CH3CH2OH(ads) → CH2CH2OH(ads) + H(ads) on Ir(111) with 1.9 nm⁻² of preadsorbed hexafluoroacetylacetonate, 1.61 nm² cell, hfac: hexafluoroacetylacetonate / harmonic transition-state theory on rev-vdW-DF2 (remark: this method missed its lab check on clean surfaces' barriers) / log10 of the forward rate constant in s⁻¹ at 200 °C 6.3 / log10 of the forward rate constant in s⁻¹ at 300 °C 7.4 / log10 of the forward rate constant in s⁻¹ at 400 °C 8.2 / log10 kb (s⁻¹ per site, unit coverages) at 300 °C 8.0